Crystal  Space group  System  Theory  Computed height of the onset of absorption above the band gap [eV]  Refractive index at 589 nm  Birefringence at 589 nm
BaSiN2  Cmce, No. 64  gap: HSE06, wavelength: 589, thickness: 500  an independent-particle absorption spectrum (r²SCAN, shifted to HSE06's gap)  0.34  2.22  0.028
betaII-lithium cobalt orthosilicate  -  gap: HSE06, wavelength: 589, thickness: 500  an independent-particle absorption spectrum (r²SCAN+U, shifted to HSE06's gap)  0.13  1.70  0.026
Ca4MgO5  I4, No. 79  gap: HSE06, wavelength: 589, thickness: 500  an independent-particle absorption spectrum (r²SCAN, shifted to HSE06's gap)  0.31  1.83  0.002
TiGe16Si15S48  P1, No. 1  gap: HSE06, wavelength: 589, thickness: 500  an independent-particle absorption spectrum (r²SCAN+D4, shifted to HSE06's gap)  0.30  2.63  0.206
MgBeSe2  I-42d, No. 122  gap: HSE06, wavelength: 589, thickness: 500  an independent-particle absorption spectrum (r²SCAN, shifted to HSE06's gap)  0.59  2.31  0.010